Calculated properties

| Formula | Case | Method | Remark | Result |
|---|---|---|---|---|
| the aqueous equilibrium [Ru(H2O)6]³⁺ + C3H6NO3⁻ ⇌ [Ru(C3H6NO3)(H2O)4]²⁺ + 2 H2O | ligand, in any protonation state: L-serinate | ωB97M-V/C-PCM//B3LYP-D4 with no outer waters | the same calculation in ωB97M-V/SMD missed its lab check | log10 K_assoc at T = 25 °C 40.7 |
| HF adsorbed on the Mo(110) surface | - | RPBE//rev-vdW-DF2 | the same calculation in rev-vdW-DF2 missed its lab check on binding energies | free energy of adsorption with harmonic vibrational contributions at 200 °C and 10 Pa 0.89 eV; free energy of adsorption with harmonic vibrational contributions at 300 °C and 10 Pa 1.08 eV; free energy of adsorption with harmonic vibrational contributions at 400 °C and 10 Pa 1.27 eV |
| amorphous Ta2O5 with 4.7 OH per nm² | H2 adsorbed on a full inhibitor layer of acetylacetone (enol) (bound by Hacac + OH* → C5H7O2* + H2O; 3.1 per nm²), 1.27 nm² cell | transition-state theory on optB88-vdW//r2SCAN+rVV10 | r2SCAN+rVV10 missed its lab check on layers' densities and losses; one patch of a glass that a learned potential made; the slab has a lower form | molecular desorption activation energy from the local Arrhenius slope at 250 °C 0.04 eV; log10 of the rate constant for non-dissociative desorption in s⁻¹ at 150 °C 12.0; log10 of the rate constant for non-dissociative desorption in s⁻¹ at 250 °C 12.1; log10 of the rate constant for non-dissociative desorption in s⁻¹ at 350 °C 12.2; log10 of the rate constant for non-dissociative desorption in s⁻¹ at 450 °C 12.2 |
| amorphous phase of In-Ga-Zn-O with 1:1:4 cation stoichiometry | O atom (bonded to 1 In, 1 Ga and 1 Zn at 1.87 to 2.10 Å), defect-free, melt-quenched sample 1 | DFT (r2SCAN) | such values missed their lab check; a learned potential made the glass | C_Q (e²qQ/h) of ¹⁷O 5.41 MHz; electric field gradient asymmetry parameter 0.03 |
| gaseous HfCpCl3 | 10 Pa mixed with 100 Pa of N₂ | unimolecular rate theory on ωB97M-V//PBE0-D3(BJ) | this method missed its lab check on main-group rates | log10 of the upper-bound overall first-order rate of one-step unimolecular decomposition in s⁻¹ at 100 °C -40.1; log10 of the upper-bound overall first-order rate of one-step unimolecular decomposition in s⁻¹ at 200 °C -27.3; log10 of the upper-bound overall first-order rate of one-step unimolecular decomposition in s⁻¹ at 300 °C -18.9; log10 of the upper-bound overall first-order rate of one-step unimolecular decomposition in s⁻¹ at 400 °C -13.1; conservative (lower-bound) decomposition temperature, total one-step unimolecular rate of 0.01 s⁻¹ 735 °C |
| CHNC adsorbed on Ru(10-11) | - | r2SCAN+rVV10//rev-vdW-DF2 | the same calculation in rev-vdW-DF2 missed its lab check | E_form (ref. CH₄(g), NH₃(g), H₂(g)) 2.85 eV |
| low-cristobalite SiO₂(101) (single-silanol coverage: 4.9 nm⁻²) | band of the Si-O stretch of OH bonded to Si (mixed with the bend of OH bonded to Si; motion of the slab's own bonds; 5 modes per cell) at the reacting site before the step O-H* + HfBr4 → O-HfBr3* + HBr, 1.6 nm² per periodic cell | DFT (PBEsol) | - | average length of the bonds undergoing the stretching vibration 1.641 angstrom |
| AlF* on Ir(111) | slab cell with a surface area of 1.03 nm² | rev-vdW-DF2 | lies above a mixture of thinner and denser layers in rev-vdW-DF2 | work function Φ at 5.8 nm⁻² 5.42 eV; mean Bader charge per adsorbate at 5.8 per nm² 1.29 e; work function Φ at 9.7 nm⁻² 5.12 eV; mean Bader charge per adsorbate at 9.7 per nm² 1.29 e |
| gas-phase reaction TeHPh → TeH + Ph | - | PBE0-D3(BJ) | not checked against measurements; spin-orbit coupling is treated only roughly | DH_298 (bond dissociation enthalpy) 258.7 kJ mol⁻¹; reaction entropy ΔSr (298 K, 1 bar) 143 J/(mol K) |
| amorphous-phase Ir₆₅N₃₅ | quenched from the melt | DFT (PBEsol) | some light atoms bonded to each other; partly a metal with trapped N2 molecules; its elements have begun to separate, so it may depend on the cell's size; not fully relaxed; a learned potential made the glass | shortest N–N distance 1.11 angstrom; shortest N–Ir nearest-neighbor distance 1.75 angstrom; shortest Ir–Ir distance 2.45 angstrom |
| F on O's site in amorphous InGaZnO4 | at an O site originally bonded to Ga at 1.93 Å, Zn at 1.95 Å, Ga at 1.97 Å, Fermi level at the conduction band minimum, against ½F2 and ½O2 | HSE06 (relaxed in HSE06) | a learned potential made the glass; not checked against measurements; one site in one model; includes a lasting rearrangement of the glass | defect formation energy E^f[X^q] for q = -1 0.30 eV |
| non-crystalline Al₂O₃ with 7.2 surface OH groups per square nanometer | reaction O-H* + SiHCl3 → O-SiHCl2* + HCl, in-plane cell area 1.11 nm² | r2SCAN+rVV10 | one patch of a glass that a learned potential made; other bonds change too; the slab has a lower form | Bader charge of the reacting O atom at the transition state -1.55 e; Bader charge of the reacting H atom at the transition state 0.64 e; Bader charge of the reacting Si atom at the transition state 2.99 e; Bader charge of the reacting Cl atom at the transition state -0.75 e |